{"compound": "Cs (single atom) / free-standing 1L h-BN with divacancy", "method": "HSE06+rVV10 on r²SCAN+rVV10 geometries", "remark": "the same calculation in r2SCAN+rVV10 missed its lab check", "binding energy (at its deepest site, against the free atom, positive if bound) [eV]": 3.89, "energy relative to the free atom (at the transition state for passing through) [eV]": 1.72, "energy relative to an adatom on the pristine sheet (at its deepest site) [eV]": -3.60, "energy relative to an adatom on the pristine sheet (at the transition state for passing through) [eV]": 2.00}